Calculated properties

r2SCAN+rVV10 run on BaLaGaSe₄ [No. 11] finished: electron effective mass at 6° from [101̄] = 0.52 m0, electron effective mass along the b axis = 0.59 m0, electron effective mass at 8° from [101] = 0.76 m0